Simulation summary

According to PET-OMAD-S (machine-learned potential), GeHgSe₂ [Pmn2₁] has a volume per atom of 24 Å^3/atom.

At the r²SCAN level, an Al₂N₅Sc₃(010) slab [Immm] (6.6 Å thick layer) shows a conduction band minimum below the vacuum level of 2.7 eV.

At the r²SCAN level, Ga₃InTe₄ [I4̄2m] shows an E_form of -0.2 eV/atom.

According to GGA-PBEsol, A15 Nb3Pb [Pm-3n] has a maximum zone-centre vibrational frequency of the computational cell of 188.1 1/cm.